{"formula": "CoAl (cobalt aluminide)", "sg": "Pm-3m, no. 221", "case": "randomly distributed Al_Co substitutional defects, orientational average without atomic motion, starting from ferromagnetic order, defects on 12% of cobalt positions or 6.1 out of 100 sites in the crystal", "xc": "PBEsol + Kubo-Greenwood", "spin-resolved residual resistivity for spin aligned with the starting magnetization [μΩ-cm]": 120, "residual resistivity ρ_↓ of the spin channel antiparallel to the initial magnetic moments [μΩ-cm]": 200}